Simulation summary

According to r2SCAN, Fe3Cu [P6_3/mmc] has a density of 8.033 g/cm³, a mean distance to the nearest neighbour of 2.535 Å, a lattice constant a of 5.096 Å, a lattice constant c of 4.248 Å and a mean distance from the Cu site to its 12 nearest neighbours of 2.569 Å.
According to r2SCAN, NiCu3 [P4/mmm] has a density of 9.296 g/cm³, a mean distance to the nearest neighbour of 2.488 Å, a lattice constant a of 2.510 Å, a lattice constant c of 7.068 Å and a shortest distance from Ni to another atom of 2.481 Å.
According to r2SCAN, In4AlAs5 [I-4m2] has a density of 5.244 g/cm³, a mean distance to the nearest neighbour of 2.592 Å, a lattice constant a of 4.256 Å, a lattice constant c of 30.09 Å and a mean distance from the As site to its 4 nearest neighbours of 2.608 Å.
At the PBEsol level, Pb4S3Se [Pmmn] shows a density of 6.542 g/cm³, a mean distance to the nearest neighbour of 2.792 Å, a lattice constant a of 5.985 Å, a lattice constant b of 9.274 Å, a lattice constant c of 9.182 Å and a mean distance from the Pb site to its 4 nearest neighbours of 2.906 Å.
According to PBEsol, Sn2AsS [R-3m] has a density of 6.136 g/cm³, a mean distance to the nearest neighbour of 2.850 Å, a lattice constant a of 4.023 Å, a lattice constant c of 19.95 Å and a mean distance from the S site to its 6 nearest neighbours of 2.870 Å.
At the r2SCAN level, MgS2 [Pa-3] (-1% biaxial strain in the (001) plane) shows a density of 2.630 g/cm³, a mean distance to the nearest neighbour of 2.243 Å, a shortest distance from Mg to its first shell of neighbours of 2.566 Å, a longest distance from Mg to its first shell of neighbours of 2.598 Å and a strain normal to the (001) plane of 0.617 %.
According to r2SCAN, pyrite-type cobalt ditelluride has a density of 8.393 g/cm³, a mean distance to the nearest neighbour of 2.591 Å, a lattice constant a of 6.288 Å and a mean distance from Co to its 6 nearest neighbours of 2.591 Å. When it is measured, a = 6.318 Å (pyrite, synthesized under high pressure). When CoTe2 (marcasite, Pnnm) is measured, the density is 8 g/cm³ (from X-ray cell).
According to r2SCAN, In4GaP2As3 [R3m] has a density of 5.161 g/cm³, a mean distance to the nearest neighbour of 2.540 Å, a lattice constant a of 4.200 Å, a lattice constant c of 51.54 Å and a mean distance from the Ga site to its 4 nearest neighbours of 2.516 Å.
According to r2SCAN, GaBiTeSe [Cm] has a density of 6.934 g/cm³, a mean distance to the nearest neighbour of 2.907 Å, a lattice constant a of 7.469 Å, a lattice constant b of 13.07 Å, a lattice constant c of 7.557 Å and a β of the conventional cell of 109.1 °.
At the r2SCAN level, BaMg2Ag4 [I4/mmm] shows a density of 6.540 g/cm³, a mean distance to the nearest neighbour of 2.897 Å, a lattice constant a of 7.347 Å, a lattice constant c of 5.809 Å and a mean distance from the Ba site to its 20 nearest neighbours of 3.629 Å.
According to HSE06, magnesium dicarbide (MgC2) [C2/m] has a density of 2.211 g/cm³, a mean distance to the nearest neighbour of 1.566 Å, a lattice constant a of 6.586 Å, a lattice constant b of 3.436 Å, a lattice constant c of 6.659 Å and a β of the conventional cell of 105.6 °. In experiments on MgC2 (tetragonal, P42/mnm), the density is 2.1 g/cm³.
According to r2SCAN, SrAuZn2Ge [I4mm] has a density of 7.914 g/cm³, a mean distance to the nearest neighbour of 2.725 Å, a lattice constant a of 4.304 Å, a lattice constant c of 11.06 Å and a mean distance from the Sr site to its 16 nearest neighbours of 3.408 Å.